Calculated properties

We ran PBEsol on a film, in (001) orientation, of Mn2 Zn5 (approximately 10 Å in thickness, {11-23}-oriented in the parent hexagonal frame, nickel in place of the outermost manganese) and found that its average distance from each atom to its closest neighbor is 2.480 Å, its thickness between the outermost atoms is 9.371 Å and its substituent–host NN distance in the slab is 2.351 Å.

We ran r2SCAN on the (1 1 0) surface plane of Ba1 Ca1 Zn1 in #129 (8.1 Å thick layer) and found that its average distance from each atom to its closest neighbor is 3.202 Å, its vertical distance between the film's topmost and bottommost nuclei is 6.121 Å and its minimum interatomic distance is 2.979 Å.

When the (0 1 0) surface plane of Ta2 Ti2 Zn1 in #69 (6.5 Å thick layer) is calculated with r2SCAN, the average distance from each atom to its closest neighbor is 2.735 Å, the vertical distance between the film's topmost and bottommost nuclei is 4.330 Å and the minimum interatomic distance is 2.549 Å.

We ran PBEsol on a film, in (010) orientation, of Cr2 O3 (thickness of about 8 Å, with substitution of the outermost Cr by V) and found that its average distance from each atom to its closest neighbor is 1.935 Å, its thickness between the outermost atoms is 6.598 Å and its substituent–host NN distance in the slab is 1.890 Å.

When the (10-10) surface plane of Ti1 V2 in #194 (8.7 Å thick layer) is calculated with r2SCAN, the average distance from each atom to its closest neighbor is 2.512 Å, the vertical distance between the film's topmost and bottommost nuclei is 7.054 Å and the minimum interatomic distance is 2.148 Å.

When the (100) surface of TiRhPtAu in I-4m2 (11.9 Å film) is calculated with r2SCAN, the average distance from each atom to its closest neighbor is 2.690 Å, the vertical distance between the film's topmost and bottommost nuclei is 10.31 Å and the minimum interatomic distance is 2.618 Å.

We ran r2SCAN on the (1 0 0) surface plane of Ce1 Fe2 P2 in #139 (3.8 Å thick layer) and found that its average distance from each atom to its closest neighbor is 2.099 Å, its vertical distance between the film's topmost and bottommost nuclei is 3.017 Å and its minimum interatomic distance is 2.085 Å.

We ran PBEsol on a film, in (0001) orientation, of Cr2 Mn1 (approx. thickness: 12 Å, orientation: {111} (parent cubic basis), substitution: Mo for outermost Cr) and found that its average distance from each atom to its closest neighbor is 2.398 Å, its thickness between the outermost atoms is 11.39 Å and its substituent–host NN distance in the slab is 2.404 Å.

When the (1 1 0) surface plane of Ni1 Rh8 in #139 (11.3 Å thick layer) is calculated with r2SCAN, the average distance from each atom to its closest neighbor is 2.600 Å, the vertical distance between the film's topmost and bottommost nuclei is 9.267 Å and the minimum interatomic distance is 2.566 Å.

We ran r2SCAN on the (10-10) surface of Mg4IrRh3 in R-3m (3.8 Å film) and found that its average distance from each atom to its closest neighbor is 2.532 Å, its vertical distance between the film's topmost and bottommost nuclei is 3.596 Å and its minimum interatomic distance is 2.486 Å.

We ran HSE06 on the (0 1 0) surface plane of B2 Ba2 Mn1 O6 in #12 (8.0 Å thick layer) (remark: not the ground state) and found that its average distance from each atom to its closest neighbor is 1.656 Å, its vertical distance between the film's topmost and bottommost nuclei is 7.644 Å and its minimum interatomic distance is 1.345 Å.

When the (11-20) surface plane of La2 Ni1 O6 Ti1 in #148 (5.6 Å thick layer) is calculated with HSE06 (remark: not the ground state), the average distance from each atom to its closest neighbor is 1.973 Å, the vertical distance between the film's topmost and bottommost nuclei is 4.946 Å and the minimum interatomic distance is 1.782 Å.

When a (110) film of Ti2VSn (about 12 Å thick (on the ordered crystal's own axes), with Ge for the outermost Sn) is calculated with PBEsol, the average distance from each atom to its closest neighbor is 2.652 Å, the thickness between the outermost atoms is 9.646 Å and the substituent–host NN distance in the slab is 2.799 Å.

We ran r2SCAN on the (0 0 1) surface plane of Rh4 Ru1 in #87 (3.8 Å thick layer) and found that its average distance from each atom to its closest neighbor is 2.516 Å, its vertical distance between the film's topmost and bottommost nuclei is 1.801 Å and its minimum interatomic distance is 2.516 Å.

When a (110) film of Mn2Fe3Co2 (about 11 Å thick (on the ordered crystal's own axes), with Pt for the outermost Co) is calculated with PBEsol (remark: doubtful), the average distance from each atom to its closest neighbor is 2.366 Å, the thickness between the outermost atoms is 11.18 Å and the substituent–host NN distance in the slab is 2.485 Å.

When the (110) surface of Mg4ScZn5 in P4/mmm (9.2 Å film) is calculated with r2SCAN, the average distance from each atom to its closest neighbor is 2.806 Å, the vertical distance between the film's topmost and bottommost nuclei is 7.429 Å and the minimum interatomic distance is 2.795 Å.

When a sheet of Mn2SnS6 in C2/m (2 layers) is calculated with r2SCAN+rVV10, the average distance from each atom to its closest neighbor is 2.369 Å, the thickness between the outermost atoms is 8.597 Å and the average layer-to-layer distance is 5.757 Å.

When a film, in (010) orientation, of Mo1 Pt5 (thickness of about 12 Å, with substitution of the outermost Pt by Au) is calculated with PBEsol, the average distance from each atom to its closest neighbor is 2.713 Å, the thickness between the outermost atoms is 9.971 Å and the substituent–host NN distance in the slab is 2.828 Å.

We ran r2SCAN on the (1 0 0) surface plane of Ga3 Rh1 Sr1 in #107 (6.5 Å thick layer) and found that its average distance from each atom to its closest neighbor is 2.620 Å, its vertical distance between the film's topmost and bottommost nuclei is 4.514 Å and its minimum interatomic distance is 2.425 Å.

We ran r2SCAN on the (0 0 1) surface plane of C7 Ta6 W1 in #12 (13.9 Å thick layer) and found that its average distance from each atom to its closest neighbor is 2.116 Å, its vertical distance between the film's topmost and bottommost nuclei is 12.97 Å and its minimum interatomic distance is 2.005 Å.

We ran PBEsol on the (110) surface of RhNi4 in I4/m (7.9 Å film) and found that its average distance from each atom to its closest neighbor is 2.423 Å, its vertical distance between the film's topmost and bottommost nuclei is 6.872 Å and its minimum interatomic distance is 2.400 Å.

We ran PBEsol on a film, in (110) orientation, of Ca1 Pd5 Sc4 (roughly 9 angstroms thick, using the ordered phase's crystallographic axes, outermost calcium atoms replaced by lanthanum) and found that its average distance from each atom to its closest neighbor is 2.712 Å, its thickness between the outermost atoms is 7.626 Å and its substituent–host NN distance in the slab is 3.112 Å.

We ran PBEsol on a (110) film of Zr2NbAg (about 7 Å thick, with Au for the outermost Ag) and found that its average distance from each atom to its closest neighbor is 2.853 Å, its thickness between the outermost atoms is 4.790 Å and its substituent–host NN distance in the slab is 2.849 Å.

We ran r2SCAN on the (1 1 0) surface plane of Ca3 Cu1 N2 O1 in #123 (4.9 Å thick layer) and found that its average distance from each atom to its closest neighbor is 2.080 Å, its vertical distance between the film's topmost and bottommost nuclei is 2.543 Å and its minimum interatomic distance is 1.799 Å.